Computed values

Q: What does TASK give for near-interfacial aluminum vacancy in the Al2O3/Al0.25Ga0.75N(0001) system (4.1 Å into the Al0.25Ga0.75N from interface 2, the N face, (000-1), of Al0.25Ga0.75N against Al2O3, at a site bonded to 4 N) (remark: one site in one model; shallow levels aren't counted; the defect moves or rebonds away from this site)?
A: The equilibrium charge state with EF = E_VBM of Al0.25Ga0.75N is 3 e and the stable charge state at the CBM of Al0.25Ga0.75N is -3 e.

Q: What does HISS give for interstitial O near the interface of SiO2 on the polar faces of Al0.25Ga0.75N (5.7 Å into the amorphous SiO2 from interface 2, the N face, (000-1), of Al0.25Ga0.75N against SiO2, bonded to 1 O + 1 Si at charge +1, bonded to 1 Ga + 1 Si at charge -2) (remark: one site in one model; shallow levels aren't counted; includes a wider rearrangement of the stack; the defect moves or rebonds away from this site; its depth differs with its charge)?
A: The equilibrium charge state with EF = E_VBM of Al0.25Ga0.75N is 1 e and the stable charge state at the CBM of Al0.25Ga0.75N is -2 e.

Task: estimate the HSE06 result for an interfacial N dangling bond backed by two Si and one Ga, with H added, in Si3N4 on the polar faces of Al0.25Ga0.75N (1.4 Å into the amorphous Si3N4 from interface 1, the metal face, (0001), of Al0.25Ga0.75N against Si3N4) (remark: one site in one model; shallow levels aren't counted; a lower structure may be missing; the defect moves or rebonds away from this site; the carrier is trapped on other atoms nearby).
Answer: equilibrium charge state with EF = E_VBM of Al0.25Ga0.75N 2 e and stable charge state at the CBM of Al0.25Ga0.75N 0.00 e